Calculated properties

Calculations on ThMg16Al12 (I-43m) with r²SCAN yield a net magnetic moment of 0.00 μB per atom. Calculations on the (01-12) surface plane of delafossite CuAlO2 (R-3m) with the study of adsorption in HSE06 (starting from r²SCAN's structures) yield an adsorption energy of CO by HSE06 of -0.24 eV. Calculations on the (210) surface plane of PrFe4B4 (P4_2/n) with r²SCAN yield a surface energy of 2.11 J/m². With r²SCAN, we obtain for the (110) surface plane of CaRh2Si (Pnma) a work function of 3.66 eV.